Relaxed structures from a DFT study of these cases:
- interstitial S in CuAl2 (I4/mcm)
- S on Cu's site in CuAl2 (I4/mcm)
- off-center S on Al's site in CuAl2 (I4/mcm)
- S at a vacancy of Al near Al on Cu's site in CuAl2 (I4/mcm)

They can include metastable forms and reference structures, such as a clean host or a free molecule. Learned potentials proposed many of the starting structures, and made any amorphous part.

A periodic cell (Al128Cu63S), relaxed in r2SCAN:
192
Lattice="-12.0028 0 -9.6007 0 12.0028 -9.6007 12.0028 0 -9.6007" pbc="T T T"
Al 0.901 9.914 -26.326
Al 0.952 8.039 -23.994
Al -0.966 9.964 -24.004
Al 2.036 11.048 -24.005
Al -3.963 11.05 -24.007
Cu 0.005 5.992 -22.809
Cu -2.998 9.002 -22.809
Cu 2.995 9.003 -22.796
Cu -0.003 11.996 -22.802
Cu 5.982 12 -22.797
Al 2.047 6.949 -21.601
Al -0.956 8.041 -21.607
Al -5.037 9.961 -21.61
Al 0.953 9.956 -21.601
Al 6.949 9.957 -21.599
Al -2.049 11.049 -21.606
Al 3.946 11.045 -21.597
Cu 0.005 6.01 -20.406
Cu -2.998 8.996 -20.411
Cu 3 8.995 -20.401
Cu -0.002 11.999 -20.405
Cu 5.993 11.996 -20.4
Al -1.071 4.067 -19.205
Al 2.033 5.049 -19.18
Al -3.96 5.05 -19.206
Al -2.046 6.96 -19.208
Al 3.951 6.95 -19.199
Al -5.04 8.035 -19.208
Al 6.946 8.034 -19.201
Al 0.954 8.052 -19.206
Al -6.93 9.938 -19.212
Al -0.963 9.96 -19.21
Al 5.041 9.954 -19.194
Al -3.951 11.041 -19.21
Al 2.037 11.044 -19.201
Al 8.026 11.028 -19.196
Al 0.85 2.299 -18.957
Al -9.994 10.86 -19.033
Cu 0.011 0.023 -18.052
Cu -3.029 3.01 -18
Cu 3.018 3.034 -17.953
Cu -6.004 5.997 -18.006
Cu -0.005 6.025 -17.994
Cu 6.001 6.007 -17.998
Cu -8.981 8.95 -17.978
Cu -3.004 8.999 -18.012
Cu 2.997 9.01 -18.006
Cu 8.985 8.996 -18
Cu -5.977 11.99 -17.986
Cu -0.009 12 -18.008
Cu 5.984 11.999 -18.003
Al 2.054 0.965 -16.775
Al -0.97 2.051 -16.785
Al -5.062 3.953 -16.803
Al -2.064 5.066 -16.789
Al 3.955 5.063 -16.781
Al -3.967 6.959 -16.808
Al 2.044 6.968 -16.802
Al 8.042 6.958 -16.797
Al -6.95 8.04 -16.797
Al 5.038 8.045 -16.807
Al -0.962 8.058 -16.802
Al -5.048 9.953 -16.808
Al 0.952 9.963 -16.805
Al 6.949 9.959 -16.8
Al -8.048 11.044 -16.785
Al -2.051 11.038 -16.812
Al 3.935 11.064 -16.791
Al 9.964 11.051 -16.822
Al 5.094 2.103 -16.68
Al 0.961 3.99 -16.737
Cu -0.004 0.006 -15.611
Cu -3 3.001 -15.609
Cu 3.002 3.016 -15.558
Cu -6.004 5.999 -15.606
Cu -0.003 6.009 -15.598
Cu 5.999 6.003 -15.601
Cu -9.009 9.004 -15.592
Cu -3.014 8.996 -15.611
Cu 2.996 9.005 -15.612
Cu 8.998 9.009 -15.606
Cu -6.014 11.998 -15.593
Cu -0.02 12.001 -15.607
Al 5.065 9.943 -14.451
Al -2.045 0.946 -14.405
Al 3.942 0.956 -14.383
Al -5.033 2.042 -14.412
Al 0.963 2.035 -14.385
Al 6.953 2.037 -14.401
Al -0.948 3.95 -14.405
Al -6.946 3.963 -14.419
Al 5.044 3.972 -14.374
Al -3.961 5.041 -14.41
Al -9.95 5.053 -14.416
Al 2.054 5.059 -14.371
Al 8.05 5.056 -14.413
Al -2.053 6.947 -14.411
Al -8.045 6.966 -14.408
Al 3.961 6.969 -14.405
Al 9.957 6.958 -14.407
Al -5.058 8.038 -14.415
Al 0.962 8.038 -14.409
Al 6.97 8.036 -14.407
Al -0.982 9.927 -14.419
Al -6.966 9.955 -14.394
Al -3.984 11.03 -14.409
Al 2.021 11.058 -14.421
Cu -6.017 0.01 -13.207
Cu -8.964 3.039 -13.21
Cu -2.981 2.997 -13.214
Cu 3.002 3.005 -13.174
Cu 8.979 3.003 -13.227
Cu -6.006 6.01 -13.209
Cu -0.002 5.985 -13.203
Cu 6.002 6.005 -13.202
Cu -3.038 8.97 -13.214
Cu 3.008 9.016 -13.211
Cu -0.084 11.941 -13.212
Al -6.869 2.119 -12.061
Al 0.914 9.818 -12.073
Al 4.041 10.967 -12.058
Al -3.956 0.961 -12.008
Al 2.041 0.953 -11.994
Al 8.033 0.956 -12.009
Al -0.953 2.035 -12.006
Al 5.041 2.041 -11.988
Al -11.021 3.968 -12.011
Al -4.994 3.995 -12.013
Al 0.956 3.954 -11.989
Al 6.951 3.957 -12.009
Al -8.038 5.043 -12.007
Al -2.047 5.042 -12.003
Al 9.962 5.043 -12.031
Al 3.954 5.052 -11.987
Al -3.969 6.938 -12.005
Al 2.039 6.959 -11.998
Al 8.052 6.952 -12.009
Al -6.965 8.035 -11.997
Al -1.009 7.997 -12.009
Al 5.058 8.042 -12.005
Al -2.125 10.998 -12.026
S -9.432 0.555 -11.033
Cu -5.994 0.006 -10.801
Cu -9.012 2.995 -10.798
Cu -2.989 2.996 -10.809
Cu 2.998 2.999 -10.79
Cu 8.989 2.996 -10.816
Cu -6.014 5.988 -10.8
Cu 0 5.996 -10.8
Cu 6.009 5.994 -10.804
Cu -3.023 8.98 -10.801
Cu 3.01 8.996 -10.8
Al -2.045 0.952 -9.607
Al 3.948 0.954 -9.593
Al 9.892 0.97 -9.582
Al -5.018 2.048 -9.605
Al 0.953 2.04 -9.605
Al 6.947 2.037 -9.608
Al -6.945 3.957 -9.584
Al -0.955 3.956 -9.604
Al 5.041 3.956 -9.599
Al -3.955 5.045 -9.606
Al 2.044 5.044 -9.595
Al -2.051 6.947 -9.6
Al 3.965 6.943 -9.609
Al 0.953 8.03 -9.594
Al -0.977 9.925 -9.6
Al -7.813 1.156 -9.447
Cu -2.992 2.999 -8.409
Cu 2.994 3.001 -8.399
Cu -0.001 5.993 -8.4
Al 8.04 0.947 -7.207
Al -3.95 0.954 -7.195
Al 2.015 0.973 -7.203
Al -0.955 2.039 -7.202
Al 5.03 2.041 -7.2
Al 0.953 3.949 -7.199
Al -5.017 3.985 -7.21
Al -2.05 5.046 -7.201
Al 3.959 5.037 -7.203
Al 2.043 6.935 -7.181
Al -0.984 8.02 -7.204
Cu 5.999 0.008 -6.008
Cu -3 3.002 -6.014
Cu 2.988 3.006 -5.999
Cu -0.006 5.992 -6.001
Al -2.08 0.935 -4.829
Al 3.94 0.966 -4.822
Al -0.932 3.928 -4.828
Al 1.003 1.978 -4.711
Al -0.995 2.121 -2.492
Al 0.143 0.1 -1.269

A periodic cell (Al128Cu63S), relaxed in r2SCAN:
192
Lattice="-12.0028 0 -9.6007 0 12.0028 -9.6007 12.0028 0 -9.6007" pbc="T T T"
Al 0.952 9.958 -26.399
Al 0.954 8.048 -23.992
Al -0.957 9.963 -24.008
Al -3.953 11.046 -23.994
Al 2.04 11.043 -24.008
Cu 0.004 6.005 -22.796
Cu -2.994 8.999 -22.801
Cu 3.002 8.994 -22.798
Cu 0.001 11.999 -22.809
Cu 5.996 11.997 -22.802
Al 0.98 3.973 -21.564
Al -2.04 5.045 -21.598
Al 2.047 6.949 -21.6
Al -3.951 6.954 -21.598
Al -0.956 8.044 -21.6
Al -5.038 9.96 -21.6
Al 0.956 9.956 -21.608
Al 3.952 11.044 -21.603
Al -2.051 11.05 -21.61
Al -7.988 10.99 -21.542
Cu 0.004 6.006 -20.393
Cu -3.003 9.001 -20.404
Cu 2.999 9.003 -20.404
Cu -0.003 11.999 -20.418
Cu 5.995 12 -20.406
Al -0.982 3.983 -19.189
Al -3.952 5.052 -19.198
Al 2.055 5.069 -19.171
Al -2.048 6.956 -19.199
Al 3.964 6.975 -19.188
Al -5.033 8.031 -19.196
Al 0.957 8.046 -19.207
Al 6.946 8.046 -19.189
Al -6.933 9.939 -19.157
Al -0.969 9.961 -19.22
Al 5.037 9.962 -19.201
Al -3.963 11.046 -19.199
Al 8.021 11.027 -19.196
Al 2.039 11.052 -19.209
Al 0.994 2.186 -19.116
Al -9.848 11.013 -19.101
Cu 0.005 0.01 -18.041
Cu -3.005 3.01 -17.998
Cu 3.032 3.029 -17.966
Cu -6.004 5.997 -17.997
Cu -0.003 6.007 -17.994
Cu 6.003 6.014 -17.992
Cu -8.991 8.97 -17.978
Cu -3.004 9.003 -18.005
Cu 2.996 9.014 -18.006
Cu 8.988 8.999 -17.994
Al 0.906 9.926 -16.886
Al 2.044 0.97 -16.778
Al -0.949 2.045 -16.81
Al 5.052 2.043 -16.779
Al -5.024 3.976 -16.796
Al 0.964 3.966 -16.776
Al 6.946 3.965 -16.805
Al -2.049 5.052 -16.798
Al 3.962 5.062 -16.779
Al -9.955 6.951 -16.789
Al -3.962 6.954 -16.807
Al 2.043 6.96 -16.809
Al 8.04 6.963 -16.793
Al -6.955 8.035 -16.786
Al -0.981 8.025 -16.8
Al 5.045 8.053 -16.796
Al 11.045 8.056 -16.799
Al -5.047 9.959 -16.804
Al 6.954 9.958 -16.795
Al -8.046 11.048 -16.797
Al -2.055 11.045 -16.813
Al 9.963 11.048 -16.806
Al 3.944 11.061 -16.812
Cu -0.001 0.001 -15.611
Cu -2.991 3 -15.601
Cu 3.007 3.009 -15.577
Cu -6.004 5.995 -15.599
Cu 0.001 5.998 -15.596
Cu 6.001 6.007 -15.592
Cu -9.002 9 -15.588
Cu -3.013 8.994 -15.609
Cu 3.009 8.998 -15.612
Cu 9.001 9.006 -15.597
Cu -6.01 11.993 -15.595
Cu 6.018 11.993 -15.612
Al 1.87 10.866 -14.508
Al -2.041 0.951 -14.41
Al 3.95 0.952 -14.396
Al -5.022 2.047 -14.401
Al 0.959 2.04 -14.397
Al 6.942 2.039 -14.406
Al -6.96 3.946 -14.405
Al -0.953 3.952 -14.398
Al 5.044 3.966 -14.388
Al -9.978 5.027 -14.403
Al -3.958 5.04 -14.398
Al 2.051 5.05 -14.388
Al 8.042 5.057 -14.404
Al -8.058 6.936 -14.396
Al -2.053 6.941 -14.406
Al 3.962 6.962 -14.392
Al 9.959 6.963 -14.399
Al -5.053 8.028 -14.403
Al 0.955 8.024 -14.404
Al 6.964 8.044 -14.395
Al -6.956 9.948 -14.399
Al -0.967 9.934 -14.417
Al 5.067 9.944 -14.388
Al -3.963 11.037 -14.409
Cu -6 0.004 -13.196
Cu -9.021 2.985 -13.177
Cu -2.991 2.994 -13.201
Cu 3.002 3.001 -13.193
Cu 8.967 3.006 -13.215
Cu -6.016 5.984 -13.198
Cu 0 5.987 -13.198
Cu 6.004 6.003 -13.194
Cu -3.018 8.978 -13.211
Cu 3.014 9.007 -13.202
Cu -0.076 11.989 -13.203
Al 11.01 2.128 -12.067
Al -3.959 0.961 -11.998
Al 2.046 0.952 -12.008
Al 8.041 0.959 -12.008
Al -0.954 2.038 -12.009
Al 5.044 2.041 -12.002
Al -5.001 3.99 -11.99
Al 0.958 3.954 -11.999
Al 6.951 3.959 -12.003
Al -8.04 5.041 -11.984
Al -2.046 5.043 -12.002
Al 3.956 5.051 -11.997
Al -3.967 6.94 -12
Al 2.043 6.954 -11.999
Al -6.963 8.034 -12.003
Al -1.014 7.99 -11.998
Al 5.059 8.042 -11.994
Al 0.922 9.79 -12.001
Al -5.053 9.953 -12.007
Al -2.123 10.998 -12.01
Al -6.882 2.114 -11.935
Cu -6.018 0.006 -10.794
Cu -8.963 3.045 -10.764
Cu -2.984 3 -10.798
Cu 3.004 3.002 -10.809
Cu 9 2.999 -10.804
Cu -6.002 6.013 -10.79
Cu 0 5.991 -10.793
Cu 6.007 5.998 -10.797
Cu -3.033 8.978 -10.795
Cu 3.014 8.998 -10.791
Al -8.04 0.99 -9.563
Al -2.051 0.95 -9.616
Al 3.948 0.957 -9.607
Al 9.889 0.959 -9.575
Al -5.034 2.04 -9.596
Al 0.959 2.039 -9.618
Al 6.958 2.04 -9.61
Al -6.932 3.974 -9.569
Al -0.951 3.953 -9.599
Al 5.043 3.965 -9.613
Al -3.958 5.048 -9.598
Al 2.047 5.047 -9.607
Al 3.963 6.948 -9.593
Al -2.048 6.951 -9.592
Al 0.965 8.038 -9.589
Al -0.994 9.91 -9.583
Cu -5.998 0.006 -8.391
Cu -0.013 0.004 -8.425
Cu 5.991 0.001 -8.406
Cu -3.003 3.003 -8.405
Cu 2.993 3.006 -8.419
Cu 0 6.002 -8.396
Al 5.078 2.094 -7.293
Al -3.964 0.952 -7.202
Al 2.029 0.965 -7.216
Al 8.052 0.955 -7.206
Al -0.974 2.049 -7.229
Al 0.949 3.967 -7.224
Al 3.954 5.042 -7.204
Al -2.062 5.062 -7.214
Cu -0.024 0.006 -6.026
Cu -3.028 3.007 -6.016
Cu 2.987 3.012 -6.018
Cu -0.004 6.016 -6.002
Al 4.168 1.132 -4.922
Al 0.828 2.152 -4.93
Al -2.075 0.964 -4.833
Al -1.038 4.031 -4.814
S 2.498 0.553 -3.371
Al 0.109 0.043 -1.235
